Calculated properties

When Ba2Bi (space group P6_3/mmc) is calculated with PBE, the ΔHf is -0.71 eV/atom.

When TaAsS2 (space group R-3m) is calculated with r2SCAN, the ΔHf is -0.88 eV/atom.

We ran r2SCAN on AlMg2Rh2 (space group Immm) and found that its ΔHf is -0.59 eV/atom.

When Au2La (space group Imma) is calculated with r2SCAN+rVV10, the ΔHf is -0.86 eV/atom.